With HSE06 ΔSCF on r²SCAN geometries, we obtain for O on P's site next to O on P's site in zinc-blende InP [F-43m] (charge 0, atom: O with 4 In at 2.20 to 2.70 Å, part of the defect) (remark: such values missed their lab check; one k-point can split like atoms by about 0.3 eV) an O 1s core-level shift with respect to O_P in the +1 charge state of -0.85 eV. Calculations on an O atom (bonded to C, and to Hf of the surface; accepting an H bond from O) of intact adsorbed acetylacetone (enol) on hydroxylated monoclinic HfO2(-111), with 2.3 terminal OH, 2.3 bridging OH and 2.3 H2O per nm² (coverage 0.76 per nm²) with PBEsol ΔSCF on r²SCAN+rVV10 geometries (remark: not checked against measurements; at best metastable, as a reacted form is lower) yield an O 1s core-electron binding energy (CEBE) shift referenced to O attached to C in an isolated Hacac molecule of 0.09 eV. Calculations on the oxygen interstitial paired with a scandium substitutional on silicon in 4H-CSi (4H polytype, charge -3, on the Si site with 4 C at 1.88 to 1.89 Å, atom: O with 3 Si at 1.76 to 1.78 Å, 1 Sc at 1.98 Å and 2 C at 2.29 Å, part of the defect) with r²SCAN ΔSCF (remark: such values missed their lab check) yield an O 1s core-level shift with respect to O_C in the +2 charge state of -5.23 eV, an initial-state component of the O 1s XPS chemical shift, referenced to oxygen substituting for carbon in the +2 charge state of -6.01 eV and a final-state relaxation contribution to the O 1s BE shift (reference: O on the C sublattice at charge +2) of 0.78 eV. Calculations on an O atom (bonded to 4 Zr at 2.08 to 2.36 Å; 2.3 Å from the defect's centre; 5.9 Å into the amorphous ZrO2 from the interface) at an O vacancy (charge 0; 5.6 Å into the amorphous ZrO2 from the interface) in a stack of amorphous ZrO2 film on amorphous Al2O3 with HSE06 ΔSCF (remark: atoms' shifts narrowly missed their lab check; one small model of the interface) yield a ΔEB(O 1s) referenced to the average line position inside the a-ZrO2 layer without the defect of 0.51 eV. With r²SCAN ΔSCF on HSE06 geometries, we obtain for an O atom (bonded to 3 Hf at 2.02 to 2.09 Å; 2.5 Å from the defect's centre; 3.3 Å into the monoclinic HfO2 from the interface) at an O vacancy (charge -2; 2.5 Å into the monoclinic HfO2 from the interface) in a stack of amorphous SiO2 with a monoclinic HfO2(001) overlayer (remark: atoms' shifts narrowly missed their lab check; one small model of the interface) a ΔEB(O 1s) relative to the average inside defect-free monoclinic HfO2 of -0.90 eV. With HSE06 ΔSCF, we obtain for an O atom (bonded to 1 H at 1.01 Å, 2 Hf at 2.27 to 2.33 Å and 1 In at 2.36 Å; bonded to the added H; 0.5 Å into the amorphous HfO2 from the interface) at an O vacancy with added 2 H (charge +4; at the interface) in a stack of amorphous HfO2 film on amorphous In3GaZn2O8 (remark: atoms' shifts narrowly missed their lab check; one small model of the interface; includes a wider rearrangement of the stack; the passivant doesn't stay bonded at the defect) a ΔEB(O 1s) referenced to the average line position inside the a-HfO2 layer without the defect of 1.90 eV. Calculations on an O atom (of a hydroxyl; neighbours Zn at 1.99 Å (which has 4 O), Zn at 2.14 Å (5 O), In at 2.39 Å (6 O); H at 0.975 Å; 0.97 Å from the defect) at interstitial H (charge -1; as a hydroxyl; nearest metals Zn at 2.4 Å, In at 2.5 Å, Zn at 2.6 Å, In at 2.7 Å and Zn at 2.7 Å) in amorphous In-Zn oxide (In:Zn = 1:2) with LAK ΔSCF on r²SCAN geometries (remark: a learned potential made the glass; it may ionize in a larger cell; metals trap two of the electrons, and in HSE06 such forms are almost never as stable as charge +1; without the cell's charged background, about 0.2 eV higher per unit of positive charge) yield an O 1s XPS binding energy shift vs. the mean over O atoms in the defect-free film of 1.55 eV. Calculations on an O atom (bonded to 1 H at 0.97 Å and 2 Hf at 2.09 to 2.22 Å; bonded to the added H; 6.0 Å into the amorphous HfO2 from the interface) at an O vacancy with added 2 H (charge +4; 5.3 Å into the amorphous HfO2 from the interface) in a stack of amorphous HfO2 on amorphous InGaZnO4 with r²SCAN ΔSCF on HSE06 geometries (remark: atoms' shifts narrowly missed their lab check; one small model of the interface; includes a wider rearrangement of the stack; the passivant doesn't stay bonded at the defect) yield an O 1s binding energy shift with respect to the same atom without the defect of 2.31 eV. Calculations on an O atom (of a hydroxyl; neighbours Zn at 2.09 Å (which has 5 O), In at 2.13 Å (5 O), In at 2.49 Å (5 O); H at 1.002 Å; 1.0 Å from the defect) at interstitial H (charge -1; as a hydroxyl; nearest metals Zn at 2.3 Å, Zn at 2.4 Å, In at 2.5 Å, Zn at 2.7 Å and Ga at 2.8 Å) in amorphous oxide with a metal composition of In:Ga:Zn = 5:1:3 with LAK ΔSCF on r²SCAN geometries (remark: a learned potential made the glass; the structure isn't a minimum in HSE06; it may ionize in a larger cell; metals trap two of the electrons, and in HSE06 such forms are almost never as stable as charge +1; includes a lasting rearrangement of the glass; without the cell's charged background, about 0.2 eV higher per unit of positive charge) yield an O 1s XPS binding energy shift vs. the mean over O atoms in the defect-free film of 1.38 eV. With PBEsol ΔSCF on r²SCAN geometries, we obtain for an oxygen substitutional on nitrogen paired with a boron antisite on the nitrogen site in h-BN [P6_3/mmc] (at the measured lattice, charge +1, atom: O with 3 B at 1.46 to 1.52 Å, part of the defect) (remark: such values missed their lab check) an O 1s core-level shift with respect to O_N in the +1 charge state of -0.39 eV. With HSE06 ΔSCF on r²SCAN geometries, we obtain for an O atom (neighbours Ga at 1.83 Å (which has 4 O), Zn at 1.98 Å (4 O), Zn at 2.02 Å (4 O), Zn at 2.27 Å (4 O); 2.4 Å from the defect) at interstitial H (charge -1; as H on metal; nearest metals Zn at 1.7 Å, Zn at 1.8 Å, Zn at 1.9 Å, Zn at 2.4 Å and Ga at 3.1 Å) in amorphous oxide with a metal composition of In:Ga:Zn = 1:3:6 (remark: not checked against measurements; a learned potential made the glass; usually not the lowest form at this charge; includes a lasting rearrangement of the glass; without the cell's charged background, about 0.2 eV higher per unit of positive charge) an O 1s XPS binding energy shift vs. the mean over O atoms in the defect-free film of -0.15 eV. With PBEsol ΔSCF on r²SCAN+rVV10 geometries, we obtain for a surface O atom (bonded to 3 La, and to Si of the adsorbate; 0.7 Å above the adsorbate-free surface's top heavy atom; one of 2 alike) beside reacted Si2Cl6 (split into Cl4Si2 (on La and O) and 2 × Cl (on La)) on bare hexagonal La2O3(0001) surface (coverage 0.83 per nm²) (remark: its lab check passed, but had no case like this; the substrate's O line converged slowly; other products may be lower; a little less sure, as it converged slowly) a XPS chemical shift of O 1s from the substrate component of 2.00 eV. With LAK ΔSCF on r²SCAN geometries, we obtain for an O atom (neighbours Ga at 1.91 Å (which has 4 O), Ga at 1.97 Å (4 O), Ga at 2.09 Å (5 O), Zn at 2.25 Å (4 O); 2.0 Å from the defect) at an O vacancy (charge +2; the missing O was bonded to 2 Ga and 1 Zn; nearest metals Zn at 1.9 Å, Ga at 1.9 Å, Ga at 3.0 Å, Zn at 3.3 Å and Ga at 3.5 Å) in amorphous Ga-Zn oxide (Ga:Zn = 2:1) (remark: not checked against measurements; a learned potential made the glass; without the cell's charged background, about 0.2 eV higher per unit of positive charge) an O 1s XPS binding energy shift vs. the mean over O atoms in the defect-free film of 0.97 eV. With r²SCAN ΔSCF, we obtain for a gallium substitutional on zirconium paired with a gallium substitutional on zirconium in monoclinic O2Zr (charge 0, atom: O with 1 O at 1.50 Å, 1 Ga at 1.91 Å and 1 Zr at 2.78 Å, 1.9 Å from the defect) (remark: such values missed their lab check) an O 1s core-level shift relative to the same site in the perfect crystal of 2.31 eV, an O 1s binding energy minus its site-averaged value in the defect-free lattice of 2.09 eV, an initial-state O 1s binding-energy shift with respect to the corresponding site in the pristine crystal of 2.21 eV and a final-state relaxation contribution to the O 1s BE shift from the perfect-lattice value at the same site of 0.10 eV. With HSE06 ΔSCF, we obtain for an O atom (bonded to 2 Zr at 1.90 to 2.00 Å with an angle of 120°; 2.4 Å from the defect's centre; 0.2 Å into the amorphous SiO2 from the interface) at interstitial H (charge -1; 2.5 Å into the amorphous SiO2 from the interface) in a stack of amorphous ZrO2 on amorphous SiO2 (remark: atoms' shifts narrowly missed their lab check; one small model of the interface; includes this model's interface dipole) a ΔEB(O 1s) referenced to the average line position inside the a-ZrO2 layer without the defect of -1.08 eV. Calculations on an O atom (bonded to 2 Al at 1.81 to 1.92 Å and 2 Zn at 1.98 to 2.17 Å; 3.4 Å from the defect's centre; at the interface) at N on O's site with added H (charge 0; 1.7 Å into the amorphous InGaZn4O7 from the interface) in a stack of amorphous Al2O3 film on amorphous InGaZn4O7 with r²SCAN ΔSCF on HSE06 geometries (remark: atoms' shifts narrowly missed their lab check; one small model of the interface) yield a core-level O 1s binding-energy shift (relative to the mean line inside the atom's own layer without the defect) of -0.04 eV. With LAK ΔSCF on r²SCAN geometries, we obtain for an O atom (neighbours Ga at 1.85 Å (which has 4 O), Ga at 1.87 Å (4 O), Ga at 2.01 Å (5 O); 1.96 Å from the defect) at an O vacancy with one H 3.4 Å away (charge +1; as H on metal; the missing O was bonded to 1 In and 3 Ga; the metals nearest to the vacant site are Ga at 1.8 Å, Ga at 2.0 Å, Ga at 2.2 Å, In at 2.7 Å and Ga at 3.3 Å) in amorphous indium-gallium oxide (1:2 In:Ga) (remark: not checked against measurements; a learned potential made the glass; without the cell's charged background, about 0.2 eV higher per unit of positive charge) an O 1s XPS binding energy shift vs. the mean over O atoms in the defect-free film of 0.72 eV. Calculations on an added O atom (bonded to 2 Si at 1.62 to 1.64 Å with an angle of 155°; 0.9 Å into the Si from the interface) at a regular Si-Si bond with added O (charge 0; 1.1 Å into the Si from the interface) in a stack of nitrided SiO2 on Si(001) with r²SCAN ΔSCF on HSE06 geometries (remark: atoms' shifts narrowly missed their lab check; one small model of the interface; includes this model's interface dipole) yield a ΔEB(O 1s) referenced to the average line position inside the a-SiO2 layer without the defect of -1.41 eV. Calculations on an O atom (neighbours Ga at 1.82 Å (which has 4 O), Ga at 1.87 Å (4 O), Ga at 2.11 Å (6 O)) in amorphous-phase Ga2O3 (defect-free, quenched sample 5) with r²SCAN ΔSCF (remark: not checked against measurements; a learned potential made the glass) yield an O 1s XPS binding energy shift vs. the mean over O atoms in the defect-free film of 0.18 eV. Calculations on an O atom (bonded to 2 Si at 1.64 to 1.65 Å with an angle of 144°; 2.4 Å from the defect's centre; 3.9 Å into the amorphous SiO2 from the interface) at an O vacancy (charge 0; 3.9 Å into the amorphous SiO2 from the interface) in a stack of SiO2 film on (11-20)-oriented 4H-SiC with HSE06 ΔSCF (remark: atoms' shifts narrowly missed their lab check; one small model of the interface) yield an O 1s binding energy shift with respect to the same atom without the defect of -0.28 eV. With HSE06 ΔSCF on r²SCAN geometries, we obtain for an O atom (neighbours Ga at 1.88 Å (which has 5 O), Zn at 1.95 Å (4 O), Zn at 2.00 Å (4 O), In at 2.42 Å (6 O)) in amorphous In-Ga-Zn oxide (In:Ga:Zn = 1:4:1) (defect-free, quenched sample 3) (remark: not checked against measurements; a learned potential made the glass) an O 1s XPS binding energy shift vs. the mean over O atoms in the defect-free film of -0.53 eV. With LAK ΔSCF on r²SCAN geometries, we obtain for an O atom (neighbours Ga at 1.82 Å (which has 4 O), Ga at 1.86 Å (4 O), Zn at 1.91 Å (3 O); 3.62 Å from the defect) at an O vacancy (charge 0; the missing O was bonded to 2 Ga and 1 Zn; nearest metals Ga at 0.9 Å, Ga at 2.0 Å, Zn at 2.2 Å, Zn at 2.9 Å and Ga at 3.2 Å) in amorphous oxide with a metal composition of In:Ga:Zn = 2:3:1 (remark: not checked against measurements; a learned potential made the glass; includes a lasting rearrangement of the glass) an O 1s XPS binding energy shift vs. the mean over O atoms in the defect-free film of 0.76 eV. With r²SCAN ΔSCF, we obtain for an O atom (bonded to 1 Si at 1.60 Å and 1 Al at 1.72 Å with an angle of 123°; bonded to the added Al; 4.2 Å into the amorphous SiO2 from the electrode's outer plane) at Al on Si's site (3.0 Å into the amorphous SiO2 from the electrode's outer plane) in a stack of amorphous SiO2 between W(110) electrodes with 1.8 more O per nm² (remark: atoms' shifts narrowly missed their lab check; one small model of the interface; the stack has a lower, rebuilt form; includes a wider rearrangement of the stack) an O 1s binding energy shift with respect to the same atom without the defect of -1.44 eV. With HSE06 ΔSCF on r²SCAN geometries, we obtain for Ge on Al's site next to La on Al's site in α-Al2O3 [R-3c] (charge +1, atom: O with 3 Al at 1.88 to 2.00 Å and 1 Ge at 1.89 Å, 1.9 Å from the defect) (remark: such values missed their lab check) an O 1s core-level shift relative to the perfect crystal of 0.62 eV.